Mg-doped wurtzite AlN with 12.5% cation substitution and compensating N vacancies on 4.17% of N sites, zero stress, single Al₄₂Mg₆N₄₆ SQS, monodomain state; r2SCAN (remark: the same calculation in r2SCAN+rVV10 missed its lab check); piezoelectric charge coefficient (d33) 7.5 pm/V; piezoelectric charge coefficient (d31) -2.9 pm/V; piezoelectric charge coefficient (d15) -3.3 pm/V; d33,f with in-plane substrate clamping, along c 5.56 pm/V
w-Ga₀.₇₅Sc₀.₂₅N:Gd with Gd at 2.08% of cation sites, zero stress, single Ga₃₅Sc₁₂GdN₄₈ SQS, monodomain state; r2SCAN (remark: the same calculation in r2SCAN+rVV10 missed its lab check); piezoelectric charge coefficient (d33) 9.0 pm/V; piezoelectric charge coefficient (d31) -3.6 pm/V; piezoelectric charge coefficient (d15) -3.4 pm/V; d33,f with in-plane substrate clamping, along c 5.73 pm/V
Pca2₁ HfO₂ with 12.5% Dy on cation sites, compensated by vacancies on 3.12% of O sites, unstressed, one Hf₂₈Dy₄O₆₂ special quasi-random structure, single-domain, long axis labelled 1, positive 3 along the polarization relative to the fluorite parent phase; HSE06 (remark: not checked against measurements); piezoelectric charge coefficient (d33) -0.7 pm/V; piezoelectric charge coefficient (d31) 0.0 pm/V; piezoelectric charge coefficient (d32) -2.3 pm/V; piezoelectric charge coefficient (d15) 1.8 pm/V; piezoelectric charge coefficient (d24) 7.2 pm/V; d33,f with in-plane substrate clamping, along c -1.48 pm/V
wurtzite GaN with Mg on 4.17% of the cation sites and Ta on 2.08% of the cation sites, stress-free, one quasi-random Ga45Mg2TaN48 cell, single domain; r2SCAN+rVV10 (remark: this method missed its lab check); piezoelectric charge coefficient (d33) 3.1 pm/V; piezoelectric charge coefficient (d31) -1.5 pm/V; piezoelectric charge coefficient (d15) -3.3 pm/V; d33,f with in-plane substrate clamping, along c 2.28 pm/V
Al-doped polar orthorhombic ZrO₂ (Pca2₁) with Al on 12.5% of cation sites, compensating vacancies on 3.12% of O sites, and the dopants filling adjacent cation planes normal to b in turn, zero stress, Zr₂₈Al₄O₆₂ supercell, single domain, axis 1 ∥ long axis, axis 3 ∥ P (fluorite reference); r2SCAN+rVV10 (remark: not checked against measurements; the polar phase is strongly distorted); piezoelectric charge coefficient (d33) -2.5 pm/V; piezoelectric charge coefficient (d31) 5.7 pm/V; piezoelectric charge coefficient (d32) -3.0 pm/V; piezoelectric charge coefficient (d15) -0.6 pm/V; piezoelectric charge coefficient (d24) 23.0 pm/V; d33,f with in-plane substrate clamping, along c -2.00 pm/V
polar orthorhombic (Pca21) HfO2 with Dy on 18.8% of the cation sites and compensating vacancies on 4.69% of the O sites, stress-free, one quasi-random Hf26Dy6O61 cell, single domain, axis 1 the long one and 3 along the polarization as counted from fluorite; PBEsol (remark: not checked against measurements; the polar phase is strongly distorted); piezoelectric charge coefficient (d33) -1.2 pm/V; piezoelectric charge coefficient (d31) 2.9 pm/V; piezoelectric charge coefficient (d32) -0.2 pm/V; piezoelectric charge coefficient (d15) 5.2 pm/V; piezoelectric charge coefficient (d24) 10.1 pm/V; d33,f with in-plane substrate clamping, along c -0.28 pm/V
w-Al₀.₆₇Sc₀.₃₃N:Ga with Ga at 33.3% of cation sites, zero stress, single Sc₁₆Al₁₆Ga₁₆N₄₈ SQS, monodomain state; PBEsol (remark: the same calculation in r2SCAN+rVV10 missed its lab check); piezoelectric charge coefficient (d33) 18.7 pm/V; piezoelectric charge coefficient (d31) -7.0 pm/V; piezoelectric charge coefficient (d15) -3.2 pm/V; d33,f with in-plane substrate clamping, along c 10.17 pm/V
wz-GaN:Mg,Hf with 12.5% Mg and 12.5% Hf as percentages of all cation sites, zero stress, single Ga₃₆Mg₆Hf₆N₄₈ SQS, monodomain state; PBEsol (remark: the same calculation in r2SCAN+rVV10 missed its lab check); piezoelectric charge coefficient (d33) 8.6 pm/V; piezoelectric charge coefficient (d31) -3.5 pm/V; piezoelectric charge coefficient (d15) -3.4 pm/V; d33,f with in-plane substrate clamping, along c 5.71 pm/V
wz-AlN with Zr and compensating vacancies on 18.8% and 6.25% of the cation lattice sites, respectively, zero stress, single Al₃₆Zr₉N₄₈ SQS, monodomain state; PBEsol (remark: the same calculation in r2SCAN+rVV10 missed its lab check); piezoelectric charge coefficient (d33) 14.5 pm/V; piezoelectric charge coefficient (d31) -5.4 pm/V; piezoelectric charge coefficient (d15) -3.5 pm/V; d33,f with in-plane substrate clamping, along c 9.19 pm/V
polar orthorhombic (Pca21) Hf0.5Zr0.5O2 with La on 3.12% of the cation sites and F on 1.56% of the anion sites, stress-free, one quasi-random Zr16Hf15LaO63F cell, single domain, axis 1 the long one and 3 along the polarization as counted from fluorite; HSE06 (remark: not checked against measurements); piezoelectric charge coefficient (d33) -1.8 pm/V; piezoelectric charge coefficient (d31) -4.7 pm/V; piezoelectric charge coefficient (d32) -1.8 pm/V; piezoelectric charge coefficient (d15) -4.2 pm/V; piezoelectric charge coefficient (d24) 6.4 pm/V; d33,f with in-plane substrate clamping, along c -3.60 pm/V
HfO₂ (Pca2₁) doped with Te at 3.12% of the cation sublattice, unstressed, one Hf₃₁TeO₆₄ special quasi-random structure, single-domain, long axis labelled 1, positive 3 along the polarization relative to the fluorite parent phase; PBEsol (remark: not checked against measurements); piezoelectric charge coefficient (d33) -1.7 pm/V; piezoelectric charge coefficient (d31) -2.9 pm/V; piezoelectric charge coefficient (d32) -1.8 pm/V; piezoelectric charge coefficient (d15) -2.7 pm/V; piezoelectric charge coefficient (d24) 7.1 pm/V; d33,f with in-plane substrate clamping, along c -3.17 pm/V
w-AlN:Er with Er at 4.17% of cation sites, zero stress, single Al₄₆Er₂N₄₈ SQS, monodomain state; LDA (remark: the same calculation in r2SCAN+rVV10 missed its lab check); piezoelectric charge coefficient (d33) 7.0 pm/V; piezoelectric charge coefficient (d31) -2.9 pm/V; piezoelectric charge coefficient (d15) -3.5 pm/V; d33,f with in-plane substrate clamping, along c 5.00 pm/V